a shorted capacitor of wurtzite Al0.67Sc0.33N (0001) between Mo(110) electrodes, 8 cation planes thick, ordered alloy with zigzag chains of the rarer cation, bcc Mo strained to fit the film, single domain, with In in place of all the outermost cations at its top interface
functional: LDA on r²SCAN+rVV10 geometries
remark: not checked against measurements; an interface reacted
difference between the polarities in the two interfaces' mean electron barrier (polarized up minus down): -0.38 eV
energy difference between the polarities (polarized up minus down): -0.52 J/m²

ferroelectric o-phase (Pca21) Hf₀.₅Zr₀.₅O₂ (111) layer between two grounded Ru (0001) contacts, 6 cation planes thick, ordered alloy, hcp Ru strained to fit the film, abrupt single-domain model, polarization counted from cubic fluorite, with Al in place of the metal of the electrode's first plane at its top interface
functional: RPBE on r²SCAN+rVV10 geometries
remark: not checked against measurements
difference between the polarities in the two interfaces' mean electron barrier (polarized up minus down): -0.04 eV
energy difference between the polarities (polarized up minus down): 0.27 J/m²